DFT results

| crystal | space group | system | method | remark | result |
|---|---|---|---|---|---|
| hafnium cadmium silicide (Hf5CdSi4) | Imma, No. 74 | pair in the far arrangement | HISS | - | density of states within about 0.4 eV of the Fermi level 0.390 states/eV per atom |
| cadmium polonide | F-43m, No. 216 | (110) face, 7.1 Å thick film | r2SCAN | - | surface energy 0.23 J/m2 |
| In4Al2P3As3 | Pmm2, No. 25 | substitutional S impurity at the P site (site 2 of 3), 1 of 6 replaced | r2SCAN | - | substitution energy 0.44 eV |
| anticotunnite cesium sulfide | - | (110) face, 13.5 Å thick film | r2SCAN | - | calculated band gap 2.05 eV |
| SnSiO4 | Cmmm, No. 65 | (010) face, 9.7 Å thick film | r2SCAN | - | surface energy 1.53 J/m2 |
| Mg5ZrTa3 intermetallic | Imm2, No. 44 | - | PET-OMAD-S (machine-learned potential) | - | transverse speed of sound in a polycrystal 2.265 km/s; elastic Debye temperature 275.2 K |
| TiAgAl2 intermetallic | P4/mmm, No. 123 | neutral Ti-on-Ag antisite, supercell size: 32 atoms | rVV10 | - | density of states within about 0.4 eV of the Fermi level 0.618 states/eV per atom |
| tantalum tungsten boride (TaW2B4) | Immm, No. 71 | - | rev-vdW-DF2 | - | calculated band gap 0.00 eV |
| Hf4C2SiGe | P-6m2 | neutral Hf vacancy (site 2 of 2), 32-atom cell, from the pure elements | r2SCAN+rVV10 | doubtful: it includes the strain energy of another functional's geometry | formation energy 4.66 eV |
| magnesium cadmium zinc telluride (Mg2CdZn3Te6) | P1, No. 1 | - | rMS-RPBEl | - | calculated widest gap near the Fermi level 1.669 eV; calculated gap between filled and empty levels 1.669 eV |
| barium vanadium nickel phosphide (BaVNiP2) | I-4m2, No. 119 | - | PBEsol | - | density of states within about 0.4 eV of the Fermi level 0.544 states/eV per atom; spin polarisation near the Fermi level 27.33 %; largest spin moment on one atom 0.930 μB |
| Sn4SeTe3 | P2/c, No. 13 | (110) face, 11.1 Å thick film | HSE06 | - | ionization energy 4.26 eV |